Calculated properties

## LiTaO3 in R3c, LiNbO3 prototype, [0001] tensile loading, all other stresses zero
r2SCAN results
distance between the Ta-O neighbours that the load stretches most (at 0% tensile strain): 2.068 Å
distance between the Ta-O neighbours that the load stretches most (at 1% tensile strain): 2.075 Å
distance between the Ta-O neighbours that the load stretches most (at 2.5% tensile strain): 2.087 Å
distance between the Ta-O neighbours that the load stretches most (at 5% tensile strain): 2.112 Å
distance between the Ta-O neighbours that the load stretches most (at 7.5% tensile strain): 2.143 Å
distance between the Ta-O neighbours that the load stretches most (at 10% tensile strain): 2.180 Å